First-principles data

Ca2Pd3Si (R-3m), +2% biaxial strain in the (11-20) plane, other dimensions held | r2SCAN | mean distance to the nearest neighbour: 2.740 Å | shortest distance from Ca to its first shell of neighbours: 2.985 Å | longest distance from Ca to its first shell of neighbours: 3.409 Å
WPtNi2 (No. 119) | r2SCAN+rVV10 | density of states within about 0.2 eV of the Fermi level: 0.615 states/eV per atom | mean Fermi velocity: 3.350 10⁵ m/s
TlCu3O2 (No. 3), pressure: 20 GPa | PET-MAD-S 1.6 (machine-learned potential) | lowest optical phonon at the zone centre (negative if imaginary): 11.43 cm⁻¹
InGa5Sb3As3 (No. 156) | r2SCAN | lowest optical phonon at the zone centre (negative if imaginary): 30.46 cm⁻¹ | mean lattice thermal conductivity at 300 K: 15.94 W/(m K) | lattice thermal conductivity across the c axis at 300 K: 18.25 W/(m K) | mean lattice thermal conductivity at 300 K with a single isotope of each element: 16.18 W/(m K)
Mn2NiSn (No. 216) | PBEsol (remark: not the ground state) | volume: 13 Å³ per atom
RbNa2BN2 (No. 139) | rev-vdW-DF2 | elastic constant C33: 66.95 GPa | elastic constant C44: 9.41 GPa | Poisson's ratio (Hill average): 0.330 | longitudinal speed of sound in a polycrystal: 4.776 km/s | transverse speed of sound in a polycrystal: 2.408 km/s | elastic Debye temperature: 320.4 K
PdGa5 (P-62m) | PBEsol | bulk modulus: 82 GPa
Pt2Ge3SeTe4 (No. 44) | LDA | calculated band gap: 0.0 eV
BeAg2TiS4 (No. 121) | PET-OMAD-S (machine-learned potential) | formation energy: -0.7 eV per atom
AlB2N3 (I-4m2), at 12 GPa | PBE0-1/3 | calculated smallest direct gap: 6.538 eV
AlBN2 (No. 156), -1% equibiaxial strain in (0001) | PBEsol | energy relative to the unstrained cell: 2.980 meV/atom | mean in-plane stress, positive in tension: -5.802 GPa
TiAgAl (P63/mmc) | EAM (force field) (remark: doubtful: it relaxed to a cell whose proportions differ from the given one's by over 8%) | shear modulus (Hill average): 24.84 GPa | Young's modulus (Hill average): 68.69 GPa | elastic constant C11: 143.3 GPa | elastic constant C12: 84.20 GPa | elastic constant C13: 59.45 GPa | elastic constant C33: 185.1 GPa